Computed values

1. ScPtAg2 (P4/mmm): PBEsol volume 16.9 Å³/atom
2. DyNiAl$_{2}$ (Cmcm): r2SCAN (remark: doubtful: it includes the strain energy of another functional's geometry) formation energy -0.65 eV/atom